Computed values

1. Co2Ti2Y (space group #139): r²SCAN elastic constant (C11) 170 GPa, elastic constant (C12) 123 GPa, elastic constant (C13) 98.9 GPa, elastic constant (C33) 178 GPa, elastic constant (C44) 38.8 GPa, elastic constant (C66) 70.9 GPa
2. CrO5Ti2 (space group #2): r2SCAN+U elastic constant (C45) 8.1 GPa, elastic constant (C46) -2.3 GPa, elastic constant (C56) 0.3 GPa